Computed values

formula & system & theory & remark & vacuum potential energy step change from the unmodified surface, relative to the deep-slab potential [eV] \\
\hline
Si(111):OH (1 ML OH on the top Si atoms) after substitution of 5.2 OH nm⁻² by Cl & cell area 1.15 nm² & rev-vdW-DF2//r2SCAN+rVV10 & r2SCAN+rVV10 missed its lab check on level shifts & 1.03 \\